With r2SCAN, we obtain for ScNbPd2Sn2 (#31) a rms displacement at 298 K (Sc, a) of 0.075 Å, a rms displacement at 298 K (Sc, b) of 0.077 Å, a rms displacement at 298 K (Sc, c) of 0.075 Å, a rms displacement at 298 K (Nb, a) of 0.066 Å, a rms displacement at 298 K (Nb, b) of 0.066 Å and a rms displacement at 298 K (Nb, c) of 0.066 Å.
With r2SCAN, we obtain for KEuPdO3 (#12) a rms displacement at 298 K (Pd, a) of 0.064 Å, a rms displacement at 298 K (Pd, b) of 0.057 Å, a rms displacement at 298 K (Pd, c) of 0.084 Å, a rms displacement at 298 K (O, a) of 0.089 Å, a rms displacement at 298 K (O, b) of 0.086 Å and a rms displacement at 298 K (O, c) of 0.114 Å.